DFT results

We ran MS0 on LiYS₂ (space group I4₁/amd) and found that its formation energy is -2.04 eV atom⁻¹.
When Sc₄AlInSi₄ (space group P4/m) is calculated with AM05 (remark: doubtful: it includes the strain energy of another functional's geometry), the formation energy is -0.72 eV atom⁻¹.
When Al₃Ga₅As₇Sb (space group Pm) is calculated with MACE-MPA-0+D3(BJ) (machine-learned potential), the formation energy is -0.30 eV atom⁻¹.
When InSnBi (space group F4̄3m) is calculated with LDA (remark: doubtful: it includes the strain energy of another functional's geometry), the formation energy is 0.12 eV atom⁻¹.
We ran SevenNet-0 (machine-learned potential) on K2TlBr3 (space group Immm) and found that its formation energy is -1.58 eV atom⁻¹.
We ran r2SCAN on cubic perovskite BaRuO3 (space group Pm-3m) and found that its formation energy is -2.06 eV atom⁻¹.
We ran r2SCAN+SOC on W₂MoGe₂Si₄ (space group I4mm) (remark: doubtful: it includes the strain energy of another functional's geometry) and found that its formation energy is -0.19 eV atom⁻¹.
When Co₂Ga₂Sn (space group P3̄m1) is calculated with HSE06 (remark: doubtful: it includes the strain energy of another functional's geometry), the formation energy is 0.09 eV atom⁻¹.
We ran PBEsol on Hf₂VN₂ (space group C2/m) and found that its formation energy is -1.50 eV atom⁻¹.
We ran vdW-DF3-opt1 on MgRh2In (space group Fm-3m) (remark: doubtful: it includes the strain energy of another functional's geometry) and found that its formation energy is -0.53 eV atom⁻¹.
When Sn₃C₅ (space group P4̄3m) is calculated with MACE-MPA-0 (machine-learned potential), the formation energy is 1.06 eV atom⁻¹.
When Nb2AsP (space group Imm2) is calculated with rMS-RPBEl (remark: doubtful: it includes the strain energy of another functional's geometry), the formation energy is -0.86 eV atom⁻¹.